DFT results

## Pd2AuCu3(110) surface (P4/mmm, #123), 8.6 Å thick layer
PBEsol results
N(E) within ~0.2 eV of EF: 0.322 states/eV per atom

## YScAu2Ge2 (P3m1, #156)
r²SCAN+D3(BJ)+SOC results
N(E) within ~0.2 eV of EF: 0.339 states/eV per atom

## CsK2Au2(100) surface (Cmc21, #36), 7.7 Å thick layer
HSE06 results
N(E) within ~0.2 eV of EF: 0.500 states/eV per atom

## Sr2Pd2In3(001) surface (C2/m, #12), 7.0 Å thick layer
r²SCAN+D3(BJ)-ATM results
remark: doubtful
N(E) within ~0.2 eV of EF: 0.777 states/eV per atom